Q: What does PBE0-D3(BJ)//ωB97X-D3(BJ) give for the oxidative addition reaction Pt(CH3)2(CO) + CH3CH2I → Pt(C2H5)(CH3)2I(CO) in the gas phase (remark: the same calculation in ωB97M-V missed its lab check on transition metals' reaction enthalpies; the path may end in a higher isomer of the product)?
A: The enthalpy of reaction at 298 K is -79.2 kJ mol⁻¹.

Task: estimate the PW6B95-D3(BJ)//ωB97X-D3(BJ) result for the gas-phase ligand exchange Ti(CH3)2Cp2 + Zn(C2H5)2 → Ti(C2H5)(CH3)Cp2 + Zn(C2H5)(CH3) (remark: not checked against measurements).
Answer: enthalpy of reaction at 298 K -8.9 kJ mol⁻¹

Task: estimate the ωB97M-V//ωB97X-D3(BJ) result for the gas-phase protolysis Ru(acac)2(CO)2 + HI → Ru(acac)I(CO)2 + Hacac (Hacac: acetylacetone (enol), acac: acetylacetonate) (remark: this method missed its lab check on transition metals' reaction enthalpies).
Answer: enthalpy of reaction at 298 K 33.5 kJ mol⁻¹, reaction Gibbs energy Δ_rG at 100 °C and 1 bar 14.5 kJ mol⁻¹, reaction Gibbs energy Δ_rG at 200 °C and 1 bar 9.0 kJ mol⁻¹, reaction Gibbs energy Δ_rG at 300 °C and 1 bar 3.5 kJ mol⁻¹ and reaction Gibbs energy Δ_rG at 400 °C and 1 bar -1.8 kJ mol⁻¹

Task: estimate the PBE0-D3(BJ)//ωB97X-D3(BJ) result for the oxidative addition reaction Ru(CH2CHCH2)2 + HI → RuH(CH2CHCH2)2I in the gas phase (remark: the same calculation in ωB97M-V missed its lab check on transition metals' reaction enthalpies; a species has a lower, rearranged form).
Answer: enthalpy of reaction at 298 K -172.2 kJ mol⁻¹